Computed values

Crystal, Symmetry, System, Theory, Bulk modulus [GPa]
Al2 Li1 O4, "Fd3̄m, No. 227", -, r2SCAN, 142
Pb1 Sr2 Te3, "Immm, No. 71", -, r2SCAN+rVV10, 39
F5 Ge1 La1 Mn1 Sr2, "P6₃mc, No. 186", -, r2SCAN+U, 68
Ag4 Cd1 Fe2 O8 Sn1, "P1, No. 1", -, r2SCAN, 83
BaLa2Mn3N6, C2, -, r2SCAN, 123
CrSeI, Pmmn, -, r2SCAN+rVV10, 28
Co3 Mn1 Ti4, "Im3̄m, No. 229", -, r2SCAN, 158
Al3 Co8 Cu1 Ta4, "Pm3̄m, No. 221", -, r2SCAN, 206
SeO2, Pbcm, no spin, r2SCAN+rVV10, 31
Li1 N4 Nb2 Ta1, "Pnnm, No. 58", -, r2SCAN, 275
N4 Ti3 V1, "P6₃/mmc, No. 194", -, r2SCAN, 275
Ga1 Ge1 In1 Te1, "Pmma, No. 51", -, r2SCAN+rVV10, 47